Calculated properties

With LC-ωPBE-D3(BJ)/SMD//B3LYP-D4, we obtain for the aqueous oxidation of the Si-H bond of Si-H on the dimer of a nine-atom cage cut from Si(100) and capped with H (a cluster model of silicon) by H2O2 with HCl (3 extra explicit H2O, preassociated etchant at 1 mol/L, concerted oxidation) (remark: this method missed its lab check) a Gibbs energy barrier at 25 °C (largest rise from the reactants or any minimum reached first) of 154.8 kJ/mol and a log10 of the Eyring rate per bond in s⁻¹ (25 °C, 1 mol/L of preassociated etchant) of -14.3.